## monoclinic MnFeCo2Ni4 (space group C2/m), -3.6% uniaxial deformation along [001], cell otherwise fixed
MEAM (force field) results
energy relative to the unstrained cell: 15.88 meV/atom
uniaxial stress, positive in tension: -13.34 GPa